DFT results

We ran rev-vdW-DF2 on beta-trisilicon tetranitride (space group P63/m) (remark: not checked against measurements; has imaginary modes) and found that its Gibbs free energy of formation at 200 °C from solid Si and N2 gas at 1 bar (harmonic approximation) is -0.899 eV/atom, its Gibbs free energy of formation at 300 °C from solid Si and N2 gas at 1 bar (harmonic approximation) is -0.843 eV/atom and its Gibbs free energy of formation at 400 °C from solid Si and N2 gas at 1 bar (harmonic approximation) is -0.787 eV/atom. We ran optB86b-vdW on an antiparallel bilayer of WS2 midway between AbA BaB and AbA CbC stacking (stacking listed bottom to top, anions in uppercase) (remark: not checked against measurements; sensitive to the choice of valence shells) and found that its stacking energy relative to AbA BaB is 20.71 meV per unit cell and its distance from the top atomic plane of the lower layer to the bottom atomic plane of the upper layer is 3.204 Å. We ran HSE06 on r²SCAN geometries on an In atom (bonded to 5 O; 3.52 Å from the defect) at an O vacancy holding two H (charge +2; as one H on metal and a hydroxyl; the missing O was bonded to 2 Ga and 1 Zn; nearest metals Ga at 1.8 Å, Zn at 2.0 Å, Ga at 2.7 Å, Zn at 3.1 Å and Zn at 3.6 Å) in a-InGaZnO4 at a low density of 5.24 g/cm³ (remark: such values missed their lab check, which had only other elements; a learned potential made the glass) and found that its ¹¹⁵In quadrupole coupling C_Q (eQV_zz/h) is 170 MHz. We ran r2SCAN on Ir4Ba3Ge16 (space group I4/mmm) (cell and coordinates from the r²SCAN meta-GGA) and found that its mean Fermi velocity v_F is 3.85 ×10⁵ m/s. When P at the Σ17 (410) symmetric tilt grain boundary ([001] tilt axis) in fcc Cu (one segregated atom for every 0.79 nm² of boundary) is calculated with PBEsol (remark: only its sign in r2SCAN was checked against measurements), the solute-induced change in the work of separation per solute atom in the Rice-Wang model, solute staying where cleavage leaves it (negative = embrittling) is -0.69 eV. We ran transition-state theory on rev-vdW-DF2//r²SCAN+rVV10 on the reaction Mo(NtBu)2(NMe2)2 → Mo(NtBu)2(NMe2)* + NMe2* (Mo(NtBu)2(NMe2)2 = bis(tert-butylimido)bis(dimethylamido)molybdenum) at a full inhibitor layer of bis(dimethylamino)dimethylsilane (bound by SiMe2(NMe2)2 → SiC4H12N* + C2H6N*; 1.3 per nm²), less one molecule per cell, on bare W(110) (1.48 nm² cell, gas at 10 Pa) (remark: not checked against measurements; an unconfirmed saddle; the inhibitors move aside, over an unknown barrier; with estimated vibrations) and found that its log10(net TOF / s⁻¹) at 150 °C, without competing reactions is 4.2, its log10(net TOF / s⁻¹) at 250 °C, without competing reactions is 4.1 and its log10(net TOF / s⁻¹) at 350 °C, without competing reactions is 4.1. We ran CCSD(T)//ωB97X-D3(BJ) on the gas-phase dissociative electron attachment e⁻ + IrHF3 → IrHF2⁻ + F (remark: not checked against measurements) and found that its thermochemical threshold E_th(0 K) is 0.29 eV. We ran r2SCAN on Y_Ni in nickel monosilicide (NiSi) (space group Pnma) and found that its q_Bader(Y) is 1.50 e, its local magnetic moment on Y is 0.0 μ_B, its trace of the relaxation volume tensor is 21.5 Å³, its minimum Y-Ni distance is 2.63 Å and its minimum Y-Si distance is 2.67 Å. We ran harmonic transition-state theory on optB88-vdW//rev-vdW-DF2 on CH2NH(a) → CH2(a) + NH(a) at the Si-terminated NiSi2(111) surface (remark: the same calculation in rev-vdW-DF2 missed its lab check on barriers) and found that its log10 k_fwd (s⁻¹) at 200 °C is -2.3, its log10 k_fwd (s⁻¹) at 300 °C is 0.4, its log10 k_fwd (s⁻¹) at 400 °C is 2.3, its log10 k_b (s⁻¹ per site, unit coverages) at 300 °C is 3.8 and its log10 of the fraction of gas-phase collisions with the surface that lead to reaction at 300 °C is -4.9. When Zr_B in Al7BN8 (space group Cm) (chemically ordered alloy) is calculated with r²SCAN with HSE06 band edges (remark: a charge may not be stable; the carriers may be the host's own; this method missed its lab check), the lowest value of q among the stable charge states is -1 e. When an O atom (bonded to 1 In and 2 Ga at 1.86 to 2.22 Å) in a-InGaZnO (In:Ga:Zn = 1:2:1) (pristine, quenched model 2) is calculated with HSE06 on r²SCAN geometries (remark: such values missed their lab check; a learned potential made the glass), the ¹⁷O QCC (C_Q) is 4.92 MHz. When the formation of SiI3* and iPr-amd* from SiI3N(C(CH3)(NCH(CH3)2))(CH(CH3)2)* on the CoSi(100) surface terminated by Co and Si atoms (iPr-amd: N,N'-diisopropylacetamidinate) is calculated with optB88-vdW//rev-vdW-DF2 (remark: the same calculation in rev-vdW-DF2 missed its lab check; only an estimate, as no saddle converged), the apparent activation energy relative to the gas-phase reactant is -0.72 eV. We ran r²SCAN+rVV10 on one adsorbed Cl atom on an Mo(110) substrate and found that its nearest-neighbor Mo distance at the lowest-energy site is 2.50 Å, its vertical adatom height in the most favourable adsorption site, referenced to the clean surface's outermost atom is 1.93 Å, its q_Bader at the most stable adsorption site is -0.64 e and its size of the adatom's Hirshfeld spin moment at its lowest-energy binding site is 0.00 μ_B. When the V_Si–H_i complex in α-quartz silicon(IV) oxide (charge -3, C1 symmetry, local vibrational mode: the highest of 3, mainly a stretch of O-H) is calculated with r2SCAN (remark: may depend on the cell's size and k-points), the proportion of the vibrational mode's kinetic energy localised on the hydrogen of the defect is 0.91, the fraction of the mode's kinetic energy on one O atom 1.05 Å from the defect H atom is 0.08 and the angle between the c axis and the displacement of the defect H atom is 87 °. When the elementary step CH2C(O)NC* + * → CHC(O)NC* + H* on Ru(10-15) is calculated with r²SCAN+rVV10//rev-vdW-DF2 (remark: not checked against measurements), the reaction energy at infinite separation of the adsorbed species is 0.17 eV. When the second transition state in the aqueous oxidation of the In-As bond of In(OH)2(H2O)-AsH2 (a cluster model of InAs) by HO2⁻ (3 further explicit waters, etchant at 1 mol/L, multistep oxidation; at this point: In-As breaks) is calculated with B3LYP-D4/C-PCM, the In–As(leaving group) distance is 3.030 Å and the modulus of the imaginary frequency ω_i is 40 1/cm.